DFT results

the second transition state in the aqueous cleavage of the Ge-Ge bond of GeH2(OH)-GeH3 (a cluster model of germanium) by OH⁻ (3 further explicit waters, etchant at 1 mol/L, associative path; at this point: Ge-Ge breaks) was studied in B3LYP-D4/C-PCM, where its Ge–Ge distance to the leaving group equals 3.223 Å and its imaginary frequency magnitude equals 54 cm⁻¹.